DFT results

| Compound | Case | Method | Remark | Result |
|---|---|---|---|---|
| amorphous InZnO_x (In/Zn = 1/3) | Zn atom (bonded to 4 O; 2.67 Å from the defect) at interstitial H (charge -1; as a hydroxyl; nearest metals Zn at 2.5 Å, Zn at 2.6 Å, Zn at 2.7 Å, Zn at 2.7 Å and In at 2.9 Å) | HSE06 on r²SCAN geometries | such values missed their lab check; a learned potential made the glass; it may ionize in a larger cell; metals trap two of the electrons, and in HSE06 such forms are almost never as stable as charge +1; includes a lasting rearrangement of the glass | ⁶⁷Zn quadrupolar coupling constant C_Q 11.5 MHz |
| niobium cluster containing 4 atoms, supported on molybdenum(110) | unreacted with the surface | r²SCAN+rVV10 | this method missed its lab check | energy of the non-flat (heaped or upright) geometry referenced to the flat-lying geometry 2.78 eV |
| C_i near the Al₂O₃/4H-SiC(0001) interface | Al₂O₃/4H-SiC(0001̄) C-face interface 2, 0.6 Å into the amorphous Al₂O₃, neighbours 1 C, 1 O at q = +2 and 1 Al, 1 C, 1 O at q = -4 | HISS | one site in one model; includes a wider rearrangement of the stack; the same calculation in HSE06 missed its lab check | effective correlation energy U_eff at charge state +1 -2.22 eV; effective correlation energy U_eff at charge state 0 4.52 eV |
| amorphous InZnO_x (In/Zn = 5/1) | O atom (of a hydroxyl; neighbours In at 2.26 Å (which has 6 O), In at 2.32 Å (5 O), In at 2.41 Å (6 O); H at 0.990 Å; 0.99 Å from the defect) at interstitial H (charge +1; as a hydroxyl; nearest metals In at 2.6 Å, In at 2.7 Å, In at 2.9 Å, In at 3.0 Å and In at 3.2 Å) | r²SCAN with a full core hole | such values missed their lab check; a learned potential made the glass | O K-edge absorption onset shift relative to the same atom without the defect 2.04 eV; O K-edge absorption centroid shift relative to the same atom without the defect 0.98 eV |